{"formula": "wurtzite GaN", "case": "In-on-Ga substitution complexed with a Cd-on-Ga substitution (In_Ga–Cd_Ga), charge 0, spin 1/2, about Cs symmetry, nucleus: Ga with 4 N at 1.94 to 1.95 Å, 4.36 Å from the atom with the most spin, mean of 2 alike", "xc": "HSE06", "nuclear quadrupole coupling constant (NQCC) of gallium-69 [MHz]": 2.50, "quadrupolar asymmetry parameter ηQ": 0.79, "spin density integrated over the atom's Voronoi cell [electrons]": 0.000, "integrated s spin density inside the atomic PAW sphere [electrons]": -0.001, "integrated d spin density inside the atomic PAW sphere [electrons]": 0.001}
{"formula": "beta-Ga2O3", "case": "Nb-on-Ga substitution (Nb_Ga), charge +1, spin 1/2, on the Ga site with 6 O at a mean 2.00 Å, about Cs symmetry, nucleus: Ga with 4 O at 1.82 to 1.85 Å, 3.35 Å from the atom with the most spin, mean of 2 alike", "xc": "DD-PBE0 on HSE06 geometries", "nuclear quadrupole coupling constant (NQCC) of gallium-69 [MHz]": 16.5, "spin density integrated over the atom's Voronoi cell [electrons]": 0.005}